Calculated properties

WC predicts that Ti2Au2AlIn (P-4m2) (remark: doubtful) has a direction-averaged hole mass m_h (harmonic mean) of 1.029 m0.

rSCAN gives WZ AlAs (uniaxial [0001] strain of -1%) a direction-averaged hole mass m_h (harmonic mean) of 0.299 m0, an E_strained − E_unstrained of 1.082 meV per atom and a uniaxial tensile stress (negative in compression) of -1.507 GPa.

HLE17 gives the zirconium titanium oxide Zr3TiO8 (I-42m) (-0.8% isotropic strain within the (001) plane) a direction-averaged hole mass m_h (harmonic mean) of 1.840 m0.

r2SCAN+rVV10 gives Ge2H12B2N2 (P21/c) (under 2 GPa) a direction-averaged hole mass m_h (harmonic mean) of 1.336 m0.

vdW-DF predicts that S (P21/c) has a direction-averaged hole mass m_h (harmonic mean) of 1.692 m0.

rev-vdW-DF2 gives the hafnium molybdenum oxide HfMo2O8 (P-3m1) a direction-averaged hole mass m_h (harmonic mean) of 3.289 m0.

r2SCAN+rVV10 gives C4H3OsO4P (Cc) (lattice fixed to that of C4H3FeO4P) (remark: doubtful) a direction-averaged hole mass m_h (harmonic mean) of 4.554 m0.

PBEsol+D3 predicts that CTe2 (P42/mnm) (remark: doubtful) has a direction-averaged hole mass m_h (harmonic mean) of 0.824 m0.

MGGAC gives CdI2-type NiO2 (uniaxial [1-100] strain of +1.6%) (remark: doubtful) a direction-averaged hole mass m_h (harmonic mean) of 2.001 m0.

r2SCAN predicts that Ca4Sn2S3O5 (Pm) (-0.5% biaxial strain in the (001) plane) (remark: doubtful) has a direction-averaged hole mass m_h (harmonic mean) of 0.860 m0.

SG4 gives C18H8N4O2 (C2/m) (under 0.5 GPa) a direction-averaged hole mass m_h (harmonic mean) of 1.836 m0.

LDA gives Nb2Ir2GaBi (I-42d) a direction-averaged hole mass m_h (harmonic mean) of 0.436 m0.

PBEsol predicts that CaAl2ZrO6 (P4/mmm) (on the lattice of SrAl2ZrO6) has a direction-averaged hole mass m_h (harmonic mean) of 0.788 m0.

r2SCAN predicts that Ba3HfGeO7 (I4mm) has a direction-averaged hole mass m_h (harmonic mean) of 5.446 m0.

HSE06+D3 gives the iron niobium sulfide FeNb2S6 (Cm) (uniaxial [010] strain of -0.8%) (remark: doubtful: two programs disagree under rVV10) a direction-averaged hole mass m_h (harmonic mean) of 1.925 m0.

r2SCAN gives the indium fluoride In2F3 (C2/m) a direction-averaged hole mass m_h (harmonic mean) of 0.776 m0.